{"compound": "Mn2FeCoNi2", "space_group": "P4mm", "system": "double counting: fixed, kelvin: 600", "method": "r2SCAN+DMFT at 600 K with a fixed double counting", "magnetic-ion contribution to the states at the poorer edge of the DMFT gap (0 if there is no gap or a wide band sets it) [%]": 0.00}